Calculated properties

Crystal, Symmetry, Case, Method, Longitudinal modulus used as AMSET input [GPa]
cubic Au₃NbTe₄, P-43m, "temperature: 900, carriers: electrons, doping: 19", strained cells' stresses (r²SCAN+rVV10), 58